{"compound": "GaAlN2", "space_group": "Pmmn", "system": "-2% biaxial strain in the (100) plane", "method": "GW (G0W0@HSE06)", "calculated band gap [eV]": 4.2}
{"compound": "monoclinic PbLa2TiO6", "space_group": "P2_1/c, No. 14", "method": "SevenNet-l3i5 (machine-learned potential)", "lowest zone-centre optic mode frequency (negative when imaginary) [1/cm]": -70.90}
{"compound": "rhombohedral RaBaSe2", "space_group": "R-3m, No. 166", "system": "on the lattice of RaSrSe2", "method": "PET-MAD-S 1.6 (machine-learned potential)", "remark": "without LO-TO splitting", "highest optical phonon frequency at Γ [1/cm]": 152}
{"compound": "TiV2MoO6", "space_group": "R3", "method": "TASK", "remark": "doubtful", "largest local spin magnetic moment μ_spin [μ_B]": 2.189}